Calculated properties

At the WC level, MgTe [P6_3mc] shows a conduction-band effective mass of 0.17 m₀.

According to DFT-PBEsol, CsLaSn2O6 [I-42m] has a conduction-band effective mass of 0.31 m₀.

At the DFT-PBE level, PbSi2C3 [Imm2] (+1.6% axial strain in the [010] direction) shows a conduction-band effective mass of 0.29 m₀.

At the mBJ level, K2MgPbO4 [F-43m] shows a conduction-band effective mass of 0.58 m₀.

According to DFT-r2SCAN, Li5PO [F-43m] has a conduction-band effective mass of 0.23 m₀.

According to WC, Ga2AlSbAs2 [I-4m2] (remark: doubtful: the gap is so narrow that the bands may be inverted) has a conduction-band effective mass of 0.03 m₀.

According to BLYP, InGaAl2N4 [Pm] has a conduction-band effective mass of 0.18 m₀.

According to PBEsol+D3(BJ), Na4PbCTe [R3m] has a conduction-band effective mass of 0.95 m₀.